LDA gives the (100) tetragonal NpRu2Si2 surface (I4/mmm) (t_film = 6.2 Å) a net magnetic moment μ of 0.75 Bohr magnetons per atom. r2SCAN gives tetragonal ErAu4 (I4/m) a net magnetic moment μ of 0.58 Bohr magnetons per atom.